Computed values

We ran r²SCAN+rVV10 on TaVO5 (100) deposited on Si2N2O (100) and found that its shortest film–substrate distance is 1.61 Å.

When NiSi2 (110) deposited on LiRhO2 (0001) is calculated with r²SCAN+rVV10, the shortest film–substrate distance is 2.59 Å and the interface dipole barrier is 1.97 eV.

We ran r²SCAN+rVV10 on Ta (110) deposited on Ag2O (110) and found that its shortest film–substrate distance is 1.96 Å and its interface dipole barrier is 0.977 eV.

When TiO2 (112) (I41/amd) deposited on Al6Ge5 (10-11), lattice match 2 is calculated with r²SCAN+rVV10, the shortest film–substrate distance is 1.76 Å and the interface dipole barrier is 0.889 eV.

We ran r²SCAN+rVV10 on Fm-3m Al(111) on R-3m Bi2Se3(0001) and found that its shortest film–substrate distance is 2.75 Å and its interface dipole barrier is -0.648 eV.

When TaN (10-10) (P-6m2) deposited on Ba3P2O8 (0001), lattice match 2 is calculated with r²SCAN+rVV10, the shortest film–substrate distance is 3.18 Å and the interface dipole barrier is 1.07 eV.

When ErSb (100) deposited on Ge (100) is calculated with r²SCAN+rVV10, the shortest film–substrate distance is 2.77 Å and the interface dipole barrier is -0.451 eV.

We ran r²SCAN+rVV10 on Ir3Si (001) deposited on Ta3I7 (001) and found that its shortest film–substrate distance is 2.62 Å and its interface dipole barrier is 0.580 eV.